First-principles data

the monoclinic Na3Cu2FeO6(131) surface (space group C2/m, monoclinic) was studied in r2SCAN+U, where its surface formation energy equals 0.70 J/m^2.

the orthorhombic Sr3Zn2(001) surface (space group Cmmm, orthorhombic) was studied in DFT (r2SCAN), where its surface formation energy equals 0.56 J/m^2.

Within DFT (r2SCAN), the orthorhombic Ti3GeC(130) surface (space group Cmcm, orthorhombic) is found to have a surface formation energy of 1.90 J/m^2.

Within DFT (r2SCAN), the orthorhombic HfPdAu2(011) surface (space group Pmmn, orthorhombic) is found to have a surface formation energy of 1.51 J/m^2.

The (211) surface of Ti4GeSi7 (space group I212121) was studied in DFT (r2SCAN), where its surface formation energy equals 1.86 J/m^2.

Within r2SCAN+rVV10, the monoclinic AgMn3Cl8(10-1) surface (space group C2/m, monoclinic) is found to have a surface formation energy of 0.23 J/m^2.

The (103) surface of V5SiB2 (space group I4/mcm) was studied in DFT (r2SCAN), where its surface formation energy equals 3.39 J/m^2.

Within DFT (r2SCAN), the tetragonal Zn2TlSb2(101) surface (space group I4cm, tetragonal) is found to have a surface formation energy of 0.39 J/m^2.

the rhombohedral MgHgTe2(01-18) surface (space group R3m, rhombohedral) was studied in r2SCAN+rVV10, where its surface formation energy equals 0.36 J/m^2.

the orthorhombic NiSO4(111) surface (space group Cmcm, orthorhombic) was studied in r2SCAN+U, where its surface formation energy equals 0.71 J/m^2.

Within r2SCAN+rVV10, the monoclinic Sc3Se2S2(101) surface (space group C2/m, monoclinic) is found to have a surface formation energy of 0.70 J/m^2.

the orthorhombic PrAuTe2(100) surface (space group Pbcm, orthorhombic) was studied in r2SCAN+rVV10, where its surface formation energy equals 0.61 J/m^2.